DFT results

monoclinic BiSrO₂F (P2₁/m), at 300 K | r²SCAN | median speed (heat carriers along the worst direction) 1.2 km/s | median lifetime (heat carriers along the worst direction) 16 ps
trigonal GaSiAsS (P3m1), at 300 K | r2SCAN+rVV10 | median speed (heat carriers along the best direction) 2.3 km/s | median lifetime (heat carriers along the best direction) 40 ps
γ′-vanadium pentoxide (Pnma), at 300 K | r²SCAN | median speed (heat carriers along the worst direction) 1.4 km/s | median lifetime (heat carriers along the worst direction) 1.8 ps
monoclinic NiP₂S₆ (C2), at 600 K | r2SCAN+rVV10 | median speed (heat carriers along the best direction) 3.0 km/s | median lifetime (heat carriers along the best direction) 8.3 ps
monoclinic BaRhP₂O₈ (C2/m), at 300 K | r²SCAN | median speed (heat carriers along the worst direction) 1.8 km/s | median lifetime (heat carriers along the worst direction) 5.6 ps
monoclinic ZnSiP (C2/m), at 600 K | r²SCAN | median speed (heat carriers along the best direction) 2.8 km/s | median lifetime (heat carriers along the best direction) 3.3 ps
orthorhombic AlScSr₂O₅ (Cmc2₁), at 300 K | r²SCAN | median speed (heat carriers along the worst direction) 2.8 km/s | median lifetime (heat carriers along the worst direction) 13 ps
CuAuF4 (P-1), at 300 K | r²SCAN | median speed (heat carriers along the worst direction) 0.85 km/s | median lifetime (heat carriers along the worst direction) 4.9 ps
GaOF (P41212), at 300 K | r²SCAN | median speed (heat carriers along the best direction) 3.1 km/s | median lifetime (heat carriers along the best direction) 8.4 ps
monoclinic MnOF (C2/m), at 600 K | r2SCAN+U | median speed (heat carriers along the best direction) 3.2 km/s | median lifetime (heat carriers along the best direction) 2.1 ps
hexagonal MoSeS (molybdenum sulfide selenide) (P6̄m2), at 600 K | r2SCAN+rVV10 | median speed (heat carriers along the worst direction) 1.5 km/s | median lifetime (heat carriers along the worst direction) 49 ps
orthorhombic MoTaBa₂N₅ (Cmc2₁), at 300 K | r²SCAN | median speed (heat carriers along the best direction) 1.7 km/s | median lifetime (heat carriers along the best direction) 4.5 ps